DFT results

Within DFT-r2SCAN, TaO (Pm-3m, #221) is found to have a theoretical band gap of 0.0 eV.

Within r2SCAN+rVV10, the (001) surface plane of Ta₂WTe (P4/nmm, #129) is found to have a workfunction of 4.0 eV.

The neutral point defect V_{I} in Ba₂AuI₃ (P2₁/m, #11) was studied in r2SCAN+rVV10, where its change in total cell magnetization due to one vacancy equals 0.00 μB.

Within r2SCAN+rVV10, Rb₂ZnCl₄ (Pnma, #62) is found to have a formation energy per atom of -2.0 eV atom⁻¹.

Within r2SCAN+rVV10, Na8Ti8S31 (P1) is found to have a B0 of 29 GPa.

Cu₂ZnO₂ (P3₁21, #152) was studied in DFT-r2SCAN, where its formation energy per atom equals -0.8 eV atom⁻¹.

Within DFT-r2SCAN, Rb₂Lu₂Ti₃O₁₀ (P2₁/c, #14) is found to have a B0 of 94 GPa.

Within DFT-r2SCAN, Li₂HgSiC₂ (I-42d, #122) is found to have a net magnetic moment μ of 0.0 μ_B/atom.

Within band alignment (HSE06, as a correction to r2SCAN+rVV10), the (20-1) surface plane of NaLiCdSnS₄ (P2/c, #13) is found to have a HSE06 driving force for photocatalytic H₂ evolution at pH 7 of 0.38 eV, an OER driving force of photogenerated holes at pH 7 from HSE06 of 0.66 eV and a minimum HSE06 band-edge margin of the lowest-energy surface for straddling the water redox potentials at neutral pH of 0.38 eV.

Within DFT-r2SCAN, KZn₂Ta₂F₁₅ (R-3c, #167) is found to have a B0 of 21 GPa.

Mg₁₁Cd₆Zn₁₂SnSe₃₀ (P1, #1) was studied in HSEsol, where its volumetric mass density equals 4.66 g/cm^3.

The neutral point defect V_{O} in defect pyrochlore CsTaTeO₆ (Imma, #74) (O-rich growth conditions) was studied in DFT-r2SCAN, where its ΔEf equals 2.6 eV.

Within r2SCAN+rVV10, Rb₃Na(TeO₃)₂ (P-3, #147) is found to have a volumetric mass density of 4.49 g/cm^3, an energy above the lowest-energy combination of other phases of 29 meV/atom and an atomization energy per atom of 3.76 eV atom⁻¹.

Within r2SCAN+U, SrNiO3 (R-3m) is found to have a modulus of elasticity in shear of 56 GPa and an E of 145 GPa.

pyrochlore Sc₂Si₂O₇ (Fd-3m, #227) was studied in a search for hops corrected in HSE06 (with a learned potential, which alone relaxed some or all structures), where its HSE06 hydrogen interstitial migration energy for three-dimensional diffusion equals 0.59 eV.

Within r2SCANh, Ca₈HgGe₁₅O₄₀ (Cm, #8) is found to have a formation energy per atom of -2.2 eV atom⁻¹.

Within DFT-r2SCAN, Zr₂Cu₂GeSi (P2₁/m, #11) is found to have a volumetric mass density of 7.20 g/cm^3, an energy above the lowest-energy combination of other phases of 1 meV/atom, an atomization energy per atom of 5.29 eV atom⁻¹ and a density of states at the Fermi level of 0.40 per eV per atom.

Within a learned potential, on a structure that the potential relaxed and DFT didn't, HfNb₁₁Si₁₁B (Imm2, #44) is found to have a MLIP-relaxed volume (no DFT relaxation) of 15.00 Å3/atom, an energy of formation ΔEf from a machine-learned interatomic potential at the geometry optimized with that potential rather than DFT of -0.603 eV atom⁻¹ and a MLIP energy above competing phases (MLIP-relaxed structure, no DFT relaxation) of 97 meV/atom.

Within r2SCAN+rVV10, YTiSbO₆ (P312, #149) is found to have a volume per atom of 12 Å3/atom.

Within PBEsol, at the excited state's structure, Cs2LuYSi2S8 (P21) is found to have a depth of the Ce³⁺ 5d level below the conduction band minimum of 0.62 eV.

Be₂(BO₃)F (Pbca, #61) was studied in DFT-r2SCAN, where its theoretical smallest valence-to-conduction band separation at the same k-point equals 7.27 eV.

Within DFT-r2SCAN, Sr3SbBr3 (P21/m) is found to have a formation energy per atom of -2.0 eV atom⁻¹.

CaAl2Si2-type BaMg2As2 (P-3m1) was studied in DFT-r2SCAN, where its volume per atom equals 27 Å3/atom.

Within DFT-r2SCAN, Ca4Bi2O (I-42d) is found to have a net magnetic moment μ of 0.0 μ_B/atom.